compound  system  theory  remark  result
reaction AlH2(acac)* → AlH2* + acac* on Al-terminated θ-CuAl2(001)  acac: acetylacetonate  rev-vdW-DF2  DFT didn't follow the whole path  transition-state Al–O bond length for the bond being broken 1.79 angstrom; magnitude of the TS imaginary frequency with the slab atoms held fixed 48 1/cm; total net Bader charge of the adsorbed species in the TS geometry -2.20 e; zero-point energy contribution to the forward activation barrier -0.04 eV
reaction Al(acac)(CH3)* → Al(CH3)* + acac* on Cu(111)  acac: acetylacetonate  rev-vdW-DF2  -  transition-state Al–O bond length for the bond being broken 2.94 angstrom; magnitude of the TS imaginary frequency with the slab atoms held fixed 55 1/cm; total net Bader charge of the adsorbed species in the TS geometry 0.20 e; zero-point energy contribution to the forward activation barrier -0.05 eV
the reaction Al(acac)* → Al* + acac* on Al-terminated RuAl(100)  acac: acetylacetonate  rev-vdW-DF2  -  transition-state Al–O bond length for the bond being broken 3.37 angstrom; magnitude of the TS imaginary frequency with the slab atoms held fixed 46 1/cm; total net Bader charge of the adsorbed species in the TS geometry -1.23 e; zero-point energy contribution to the forward activation barrier 0.00 eV
reaction Al(acac)(CH3)* → Al(CH3)* + acac* on Mo(110)  acac: acetylacetonate  rev-vdW-DF2  DFT didn't follow the whole path  transition-state Al–O bond length for the bond being broken 2.24 angstrom; magnitude of the TS imaginary frequency with the slab atoms held fixed 82 1/cm; total net Bader charge of the adsorbed species in the TS geometry -1.18 e; zero-point energy contribution to the forward activation barrier 0.01 eV
dissociation of adsorbed Al(CH3CH(CH2)CH3)(acac) into adsorbed Al(CH3CH(CH2)CH3) and adsorbed acac on the Al/Sc-terminated Al3Sc(111) surface  acac: acetylacetonate  rev-vdW-DF2  DFT didn't follow the whole path  transition-state Al–O bond length for the bond being broken 2.48 angstrom; magnitude of the TS imaginary frequency with the slab atoms held fixed 103 1/cm; total net Bader charge of the adsorbed species in the TS geometry -2.37 e; zero-point energy contribution to the forward activation barrier -0.04 eV
surface reaction Al(CH3CH(CH3)O)(CH3)(ads) → Al(CH3)(ads) + CH3CH(CH3)O(ads) on Al-terminated γ-TiAl(110)  -  rev-vdW-DF2  -  transition-state Al–O bond length for the bond being broken 2.89 angstrom; magnitude of the TS imaginary frequency with the slab atoms held fixed 66 1/cm; zero-point energy contribution to the forward activation barrier -0.02 eV
Al–ligand bond scission on Al-terminated Al3Ti(110) (Al(CH3CH(CH3)O)Cl2* → AlCl2* + CH3CH(CH3)O*)  -  rev-vdW-DF2  -  transition-state Al–O bond length for the bond being broken 2.63 angstrom; magnitude of the TS imaginary frequency with the slab atoms held fixed 199 1/cm; total net Bader charge of the adsorbed species in the TS geometry -1.53 e; zero-point energy contribution to the forward activation barrier -0.03 eV